First-principles data

DFT-r2SCAN run on Ta₄Co₃ (P6/mmm, #191) finished: Vzz(Co) = -7.34 ×10²¹ V/m², quadrupole asymmetry parameter for cobalt = 0.19, magnitude of e²qQ/h at the Co site = 74.6 MHz, maximum cobalt nuclear quadrupole resonance (NQR) frequency = 15.9 MHz
DFT-r2SCAN run on Y2Ti2Si2C (I4/mmm) finished: Vzz(Si) = -0.26 ×10²¹ V/m², quadrupole asymmetry parameter for silicon = 0.00, Vzz(C) = 1.41 ×10²¹ V/m², quadrupole asymmetry parameter for carbon = 0.00
r2SCAN+rVV10 run on C₅H₄MnN₂O₅ (P2₁, #4) finished: Vzz(Mn) = 2.91 ×10²¹ V/m², quadrupole asymmetry parameter for manganese = 0.45, magnitude of e²qQ/h at the Mn site = 23.2 MHz, maximum manganese nuclear quadrupole resonance (NQR) frequency = 6.72 MHz
DFT-r2SCAN run on Cu2HgSnSe3S (Cm) finished: Vzz(S) = 9.00 ×10²¹ V/m², quadrupole asymmetry parameter for sulfur = 0.52, magnitude of e²qQ/h at the S site = 15.1 MHz, maximum sulfur nuclear quadrupole resonance (NQR) frequency = 7.88 MHz
DFT-r2SCAN run on CaFeOSe (Cmc21) finished: Vzz(Ca) = -3.06 ×10²¹ V/m², quadrupole asymmetry parameter for calcium = 0.44, magnitude of e²qQ/h at the Ca site = 3.02 MHz, maximum calcium nuclear quadrupole resonance (NQR) frequency = 0.634 MHz, Vzz(Fe) = 5.65 ×10²¹ V/m², quadrupole asymmetry parameter for iron = 0.05
r2SCAN+rVV10 run on TlSb(CO3)2 (C2/c) finished: Vzz(Tl) = -13.1 ×10²¹ V/m², quadrupole asymmetry parameter for thallium = 0.34, Vzz(Sb) = -30.2 ×10²¹ V/m², quadrupole asymmetry parameter for antimony = 0.48, magnitude of e²qQ/h at the Sb site = 397 MHz, maximum antimony nuclear quadrupole resonance (NQR) frequency = 114 MHz
DFT-r2SCAN run on MgPd4Ga3 (R3) finished: Vzz(Mg) = -1.11 ×10²¹ V/m², quadrupole asymmetry parameter for magnesium = 0.00, magnitude of e²qQ/h at the Mg site = 5.33 MHz, maximum magnesium nuclear quadrupole resonance (NQR) frequency = 1.60 MHz, Vzz(Ga) = -5.61 ×10²¹ V/m², quadrupole asymmetry parameter for gallium = 0.39
DFT-r2SCAN run on Y₂Zr₃Sn₄ (P2₁/c, #14) finished: Vzz(Y) = -2.18 ×10²¹ V/m², quadrupole asymmetry parameter for yttrium = 0.67